First-principles data

Calculations on the (100) surface plane of Pb3SSeTe in C2/m (6.5 Å thick film) with r2SCAN+rVV10 (remark: doubtful: it includes the strain energy of another functional's geometry) yield a surface energy γ of 0.6 J/m².

Calculations on the (010) surface plane of CaBi2O4 (calcium bismuth oxide) in Fdd2 (11.9 Å thick film) with r²SCAN (remark: doubtful: it includes the strain energy of another functional's geometry) yield a surface energy γ of 0.5 J/m².